First-principles data

[PBEsol] InAlPSb in P3m1: lowest zone-center optical phonon frequency (negative if imaginary) = 44.09 1/cm